Calculated properties

DFT (r2SCAN) gives Y5CoHg4 in P4/mmm (remark: doubtful) a net magnetization of 0.07 Bohr magnetons per atom.